Calculated properties

Sb adatom on free-standing monolayer InSe by rev-vdW-DF2 → thermodynamically stable charge state with the Fermi level at mid-gap 1 e
substitutional Re on the Mo site in freestanding 2H-MoS2 monolayer by r²SCAN+rVV10 → thermodynamically stable charge state with the Fermi level at mid-gap 1 e
Sn-for-Hf substitution in a freestanding 1T-phase HfS2 monolayer by rev-vdW-DF2 → thermodynamically stable charge state with the Fermi level at mid-gap 0.00 e
Sn_Si defect in a free-standing WSi2N4 monolayer by dielectric-dependent range-separated hybrid r²SCAN → thermodynamically stable charge state with the Fermi level at mid-gap -1 e, upper limit of the stable charge-state range 0.00 e, q_min (stable charge states) -2 e
an adatom of O on free-standing monolayer 1T-SnSe2 by rev-vdW-DF2 → thermodynamically stable charge state with the Fermi level at mid-gap 0.00 e
K adatom on free-standing monolayer black phosphorus by rev-vdW-DF2 → thermodynamically stable charge state with the Fermi level at mid-gap 1 e
substitutional Mn on the Mo site in freestanding 2H-MoTe2 monolayer by r²SCAN+rVV10 → thermodynamically stable charge state with the Fermi level at mid-gap 0.00 e
2% biaxially compressed free-standing ML 2H-WS2 containing one W_S defect by hybrid DFT (HSE06) → thermodynamically stable charge state with the Fermi level at mid-gap 0.00 e, upper limit of the stable charge-state range 1 e, q_min (stable charge states) -1 e
substitutional point defect F_N in an unsupported h-BN monolayer by r²SCAN+rVV10 → thermodynamically stable charge state with the Fermi level at mid-gap 0.00 e
free-standing 2H-WSe2 monolayer with an C interstitial inside the layer by rev-vdW-DF2 → thermodynamically stable charge state with the Fermi level at mid-gap 0.00 e
Ag on Pd's site in free-standing monolayer PdSe2 (pentagonal) by r²SCAN+rVV10 → thermodynamically stable charge state with the Fermi level at mid-gap 0.00 e
F adatom defect on a suspended 1T-PtSe2 monolayer by r²SCAN+rVV10 → thermodynamically stable charge state with the Fermi level at mid-gap 0.00 e
H adatom on free-standing monolayer SnO by rev-vdW-DF2 → thermodynamically stable charge state with the Fermi level at mid-gap 1 e
K adatom defect on a suspended 1T-PtS2 monolayer by r²SCAN+rVV10 → thermodynamically stable charge state with the Fermi level at mid-gap 1 e
O on S's site in free-standing monolayer GaS by r²SCAN+rVV10 → thermodynamically stable charge state with the Fermi level at mid-gap 0.00 e
an adatom of S on free-standing monolayer TiS3 by dielectric-dependent range-separated hybrid r²SCAN → thermodynamically stable charge state with the Fermi level at mid-gap 0.00 e, upper limit of the stable charge-state range 1 e, q_min (stable charge states) 0.00 e